Task: estimate the r²SCAN+rVV10 result for LiRhF4 [C2/m].
Answer: magnetic moment 0.0 μB/atom

Q: What does r2SCAN give for KTaN2 [P4/nmm]?
A: The magnetic moment is 0.0 μB/atom.

Task: estimate the r2SCAN result for strontium nickel iridium oxide (Sr$_3$NiIrO$_6$) [R-3c, #167] (remark: the magnetic order is undecided).
Answer: magnetic moment 0.3 μB/atom

Task: estimate the r²SCAN+rVV10 result for K$_2$Co$_4$As$_2$Cl [Cmmm, #65] (remark: the magnetic order is undecided).
Answer: magnetic moment 0.6 μB/atom

Q: What does PBE give for yttrium nickel phosphide (YNiP) [P6$_3$/mmc, #194]?
A: The magnetic moment is 0.0 μB/atom.

Q: What does r²SCAN+rVV10 give for iron vanadium fluoride (FeVF$_8$) [C2/m, #12]?
A: The magnetic moment is 0.0 μB/atom.

Task: estimate the HSE06 result for pyrochlore La$_2$Hf$_2$O$_7$.
Answer: magnetic moment 0.0 μB/atom

Task: estimate the r²SCAN+rVV10 result for Re$_3$Se$_4$Br [P-1, #2].
Answer: magnetic moment 0.0 μB/atom

Q: What does r2SCAN give for Ga1 Li4 O4 Rb1 [C222_1]?
A: The magnetic moment is 0.0 μB/atom.

Task: estimate the vdW-DF-cx result for TbYCl6 [P-6] (remark: 4f moments left out).
Answer: magnetic moment 0.0 μB/atom

Q: What does r2SCAN give for Ba$_2$CaB$_6$O$_{12}$ [R-3, #148]?
A: The magnetic moment is 0.0 μB/atom.

Task: estimate the r²SCAN+U result for mercury manganese oxide (HgMn$_2$O$_4$) [I4$_1$/amd, #141].
Answer: magnetic moment 0.0 μB/atom

Q: What does r2SCAN give for sodium tin fluoride (NaSnF$_3$) [R-3, #148]?
A: The magnetic moment is 0.0 μB/atom.

Q: What does r2SCAN give for zirconium titanium boride (Zr$_6$Ti$_7$B$_{16}$) [Immm, #71]?
A: The magnetic moment is 0.0 μB/atom.

Q: What does PBE give for La2O2Se [I4/mmm]?
A: The magnetic moment is 0.0 μB/atom.

Task: estimate the r²SCAN+U result for MnOF [Pna2$_1$, #33].
Answer: magnetic moment 1.3 μB/atom

Q: What does r²SCAN+rVV10 give for Ta3SBr7 [Cm]?
A: The magnetic moment is 0.0 μB/atom.

Q: What does r²SCAN+U give for Li5Ni2O2F5 [I4/mmm]?
A: The magnetic moment is 0.0 μB/atom.

Task: estimate the HSE06 result for barium strontium molybdenum oxide (BaSrMo$_2$O$_8$) [I-4, #82].
Answer: magnetic moment 0.0 μB/atom

Task: estimate the r²SCAN+D4 result for SeOBr2 [Cm].
Answer: magnetic moment 0.0 μB/atom

Task: estimate the r2SCAN result for silver fluoride (AgF$_3$) [C2/c, #15].
Answer: magnetic moment 0.0 μB/atom

Task: estimate the PBE result for Cr2MnC [Pnma].
Answer: magnetic moment 0.0 μB/atom

Q: What does LAK give for strontium calcium phosphide (SrCa$_2$P$_2$) [P-3m1, #164]?
A: The magnetic moment is 0.0 μB/atom.

Task: estimate the r²SCAN+U result for NiSbF8 [C2/m].
Answer: magnetic moment 0.1 μB/atom